Calculated properties

When MoH2Cp adsorbed on Mo/Si-terminated tetragonal MoSi2(110) is calculated with rev-vdW-DF2, the maximum Mo-H bond length within the adsorbate is 1.89 Å.